Calculated properties

Compound  Symmetry  Theory  Remark  Result  experiment
platinum monoboride (PtB)  No. 164  GGA-PBE  -  density 13.32 g/cm³; energy above competing phases 181 meV/atom; cohesive energy 5.90 eV/atom; states at Fermi level 0.29 per eV per atom  PtB (P63/mmc): density 17.253 g/cm³ (X-ray)
PbZr₃Si₄O₁₆  No. 115  r²SCAN+rVV10  -  density 5.32 g/cm³; energy above competing phases 25 meV/atom; cohesive energy 6.67 eV/atom  -
In₄PAs₃ grown cation layer first on Al₃GaSb₄ strained by +0%, with Ge–Ge pairs incorporated  -  Ours   (LDA)  positive if it keeps its carrier in the second material  valence band offset 0.432 eV; conduction band offset -1.16 eV  -
Hf5Ge3Si  P63/mcm  r²SCAN  -  volume 18.1 Å³/atom  -
Cs₂Sn₂O₃  No. 59  r²SCAN+rVV10  -  density 5.15 g/cm³; cohesive energy 4.06 eV/atom  Cs2Sn2O3 (orthorhombic, Pnma): density 4.84 g/cm³
HfZrGe₂  No. 14  r²SCAN  -  volume 18.5 Å³/atom  -
0.5-µm-thick AlIn₃As₄ layer doped at 1 × 10¹⁵ cm⁻³  -  GGA-PBEsol  -  energy above the binaries 7.7 meV per atom  -
1.55-µm-thick AlGaAs₂ layer doped at 1 × 10¹⁵ cm⁻³  -  PBE phonon scattering with HSE06-matched bands in an energy-diffusion equation  -  electrons' drift velocity at breakdown 0.541 10⁷ cm/s  -
DyGa₃Te₄  No. 10  r²SCAN  4f moments left out  net magnetic moment 0.00 μB/atom  -
disodium molybdate (Na₂MoO₄)  No. 122  r²SCAN  -  calculated band gap 4.86 eV  Na2MoO4 (Fd-3m): optical gap 4.57 eV (absorption edge from [F(R)hv]^2 plot, UV-Vis diffuse reflectance)
LaNiGe₃  No. 107  LDA  -  volume 17.8 Å³/atom  -
LuOsGe  Pnma  r²SCAN  -  density 13.57 g/cm³; energy above competing phases 53 meV/atom; cohesive energy 6.02 eV/atom; states at Fermi level 0.81 per eV per atom  -